DFT results

gas-phase Pt(CH2CHCH2)2 + SiH4 silylation product complex before separation into Pt(CH2CHCH2)(SiH3) and CH3CHCH2, multiplicity: singlet by r2SCAN-D4//ωB97X-D3(BJ) (remark: not checked against measurements) => enthalpy at 298 K relative to the separated reactants -113.2 kJ/mol
SiH3Cl adsorbed on the Mo(110) surface by optB88-vdW//rev-vdW-DF2 (remark: the same calculation in rev-vdW-DF2 missed its lab check on binding energies; some starts fell apart, so it may be short-lived) => harmonic free energy of adsorption at 10 Pa (200 °C) -1.18 eV, harmonic free energy of adsorption at 10 Pa (300 °C) -0.93 eV, harmonic free energy of adsorption at 10 Pa (400 °C) -0.68 eV
polar Pca2₁ phase of Hf0.5Zr0.5O2 with 3.12 cat.% Ge, σ = 0, Zr16Hf15GeO64 SQS (one configuration), homogeneous P reversal through Pbcm, O anions traversing the metal planes by DFT (LDA) (remark: not checked against measurements) => switching barrier 146.7 meV per formula unit, energy of the reversed state relative to the start, with the dopants left in place 0.3 meV per formula unit, spontaneous polarization (half the charge switched along c) 70.4 μC/cm²
amorphous InGaZnO_x (In/Ga/Zn molar ratio 2/3/1), O vacancy (charge +1; the missing O was bonded to 1 In and 2 Ga; nearest metals Ga at 1.8 Å, In at 1.9 Å, Ga at 2.8 Å, Ga at 3.2 Å and Ga at 3.6 Å) by DFT-HSE06 (remark: not checked against measurements; a learned potential made the glass) => energy relative to the mean of the two neighbouring charge states (positive if this form is never stable) 0.51 eV
gas-phase DEA channel TaO2(OH) + e⁻ → TaO2 + OH⁻ by ωB97M-V//ωB97X-D3(BJ) (remark: not checked against measurements) => thermochemical threshold energy at 0 K 3.32 eV
gas-phase dissociation AlCl3(py)⁻ → AlCl2(py) + Cl⁻, py: pyridine by ωB97M-V//ωB97X-D3(BJ) (remark: not checked against measurements) => dissociation energy at 0 K 3.27 eV
B substituting for one Si atom in the outermost atomic layer of Si-terminated TaSi2(10-12) by rev-vdW-DF2 (remark: this method missed its lab check on pure metals) => substitution energy (B taken from gaseous BH3 minus 3/2 H2, Si returned to solid Si) 0.26 eV, segregation energy (from the like site 4.2 Å deep, negative if this site is favored) -0.15 eV
gas-phase dissociation CuH(dmap)⁺ (rearranged) → CuH + dmap⁺ (rearranged), dmap: 1-dimethylamino-2-propoxo by ωB97M-V//ωB97X-D3(BJ) (remark: not checked against measurements) => dissociation energy at 0 K 2.26 eV
CH3C(CH2)OH adsorbed on Ru(10-11) by r2SCAN+rVV10//rev-vdW-DF2 (remark: the same calculation in rev-vdW-DF2 missed its lab check) => adsorption energy (negative if bound) -2.05 eV, formation energy (against CH4(g), H2O(g) and H2(g)) 1.67 eV
H2O/2OH defect from one additional water molecule in amorphous In-Ga-Zn-O (cation composition 1:3:6), at a site beside a void where it rests at charge 0 as two hydroxyls, with O bonded to Zn at 1.96 Å, Zn at 2.01 Å, Zn at 2.08 Å, and O bonded to Zn at 1.96 Å, Zn at 1.97 Å by DD-PBE0 (remark: a learned potential made the glass; not checked against measurements, and a related check on crystals missed; one site in one model) => energy as two hydroxyls less that as the whole molecule -0.58 eV
(110) face of silicon with one hydrogen atom chemisorbed on each outermost atom, band of the symmetric C-H stretch of CH3 bonded to Si (3 modes per cell) at the reacting site after the step Si-H* + SiMe3(NMe2) → Si-SiMe3* + HNMe2, lateral cell size 1.3 nm² by r2SCAN+rVV10 (remark: not checked against measurements; this method's intensities are noisy on Si and Ge, and weak ones by twofold or more; the product may have lower forms) => infrared intensity (per cell, field normal to the surface) 11 km/mol
B4 ZnO, N_O, charge 0, spin 1/2, about Cs symmetry, nucleus: Zn with 3 O at 1.95 to 1.99 Å and 1 N at 1.98 Å, 1.98 Å from the atom with the most spin, mean of 2 alike by DFT-HSE06 (remark: its structure isn't quite that of the measured centre; the isotropic part lacks core polarization) => principal ⁶⁷Zn hyperfine value (smallest in size) 6.47 MHz, principal ⁶⁷Zn hyperfine value (middle in size) -8.54 MHz, principal ⁶⁷Zn hyperfine value (largest in size) -10.4 MHz